DFT results

Q: What does rev-vdW-DF2//r2SCAN+rVV10 give for the etch step *NH + HF(g) → F (on 1 Ti) + *NH-H (HF splitting its H-F bond; once the site has reacted with 1 HF) on bare TiN(100) (1.16 nm² cell) (remark: not checked against measurements)?
A: The adsorption energy before reaction (negative if bound) is -1.08 eV and the energy change from the separated reactants to the product is -0.48 eV.